Calculated properties

an isolated pair of neutral Ti and Lu atoms, lowest electronic state found, spin-unrestricted by scalar-relativistic Hartree-Fock (remark: unlike r2SCAN's) -> net number of unpaired spins (0.9 Å apart) 3, net number of unpaired spins (1 Å apart) 3, net number of unpaired spins (1.2 Å apart) 5, net number of unpaired spins (1.3 Å apart) 5, net number of unpaired spins (1.4 Å apart) 5, net number of unpaired spins (1.5 Å apart) 5
reaction ZrCp2* → Zr(cyclo[CCHCHCHCH])(Cp)* + H* on Si-terminated ZrSi2(021) (axes c < a < b) by rev-vdW-DF2 -> C-H distance in the transition state (breaking bond) 1.89 Å, magnitude of the transition state's imaginary frequency (rigid slab) 391 cm-1, net Bader charge on the adsorbate in the transition state -0.33 e, zero-point correction to the forward barrier -0.16 eV
gas-phase reaction AlClF2 → AlClF + F by rev-vdW-DF2//PBE0-D3(BJ) (remark: not checked against measurements) -> reaction enthalpy at 298 K 640.8 kJ/mol
glassy InGaZnO4, Zn atom (bonded to 5 O; to 4 O without the defect; 2.74 Å from the defect) at interstitial H (charge -1; as a hydroxyl; nearest metals Ga at 2.5 Å, Zn at 2.7 Å, In at 3.0 Å, In at 3.2 Å and Zn at 3.6 Å) by HSE06 on r²SCAN geometries (remark: such values missed their lab check; a learned potential made the glass; metals trap two of the electrons, and in HSE06 such forms are almost never as stable as charge +1; includes a lasting rearrangement of the glass) -> quadrupole coupling C_Q of ⁶⁷Zn 20.1 MHz
one Pb atom on suspended graphene containing a single C vacancy, where it lands by r²SCAN+rVV10 -> Bader charge of Pb 0.79 e, Hirshfeld moment of Pb 0.00 μB, net spin moment 0 μB, shortest Pb-C distance 2.25 Å
gas-phase electron-impact dissociative ionization MoF4(NH2) + e⁻ → NH2⁺ + MoF4 + 2e⁻ by PBE0-D3(BJ)//ωB97X-D3(BJ) (remark: not checked against measurements) -> thermochemical threshold energy at 0 K 14.04 eV
diamond cubic Si (Fd-3m), complex of an Au substitutional and an Al substitutional (Au_Si–Al_Si), charge +1, spin 1/2, about Cs symmetry, nucleus: Si with 3 Si at 2.34 to 2.36 Å and 1 Au at 2.42 Å, with the most spin by DD-PBE0 on HSE06 geometries (remark: the isotropic part lacks core polarization) -> isotropic ²⁹Si hyperfine coupling a -44.3 MHz, axial ²⁹Si hyperfine coupling b (A∥ = a + 2b) -24.0 MHz
amorphous In-Zn-O with In:Zn = 1:1, Zn atom (bonded to 4 O; 2.29 Å from the defect) at interstitial H (charge -1; as H on metal; nearest metals In at 1.8 Å, Zn at 2.3 Å, Zn at 2.6 Å, Zn at 2.7 Å and In at 3.2 Å) by HSE06 on r²SCAN geometries (remark: such values missed their lab check; a learned potential made the glass; usually not the lowest form at this charge) -> quadrupole coupling C_Q of ⁶⁷Zn -21.7 MHz
clean (0001) surface of ruthenium, reaction HfCp(NMe2)3 → C11H22HfN3* + H* (by C-H scission; HfCp(NMe2)3 = (cyclopentadienyl)tris(dimethylamido)hafnium) at a full inhibitor layer of hexafluoroacetylacetone (enol) (bound by Hhfac → C5HO2F6* + ½ H2; 2.5 per nm²), less one molecule per cell,, 1.57 nm² cell by r²SCAN+rVV10 (remark: not checked against measurements; a product has no bond to the surface, and might desorb) -> reaction energy (from the separated reactants to the adsorbed products) -1.98 eV
amorphous Ga-Zn-O with Ga:Zn = 1:2, Zn atom (bonded to 4 O; 3.92 Å from the defect) at interstitial H (charge -1; as H on metal; nearest metals Ga at 1.5 Å, Zn at 2.2 Å, Zn at 2.3 Å, Zn at 2.9 Å and Zn at 3.4 Å) by LAK on r²SCAN geometries (remark: such values missed their lab check; a learned potential made the glass; usually not the lowest form at this charge) -> quadrupole coupling C_Q of ⁶⁷Zn -12.7 MHz
Σ19 (331)[1-10] symmetric tilt grain boundary in CsCl-type RuAl by r²SCAN + Landauer transport (remark: this method missed its lab check on pure metals' clean boundaries) -> specific resistance 1.06 fΩ m², mean electron reflection probability 59.2 %, Landauer conductance per area 0.5601 ×10¹⁵ S/m²
the reaction SiHF2* → SiF2* + H* on Co/Si-terminated CoSi2(110) by optB88-vdW//rev-vdW-DF2 (remark: not checked against measurements) -> reaction energy (each species adsorbed separately) 0.08 eV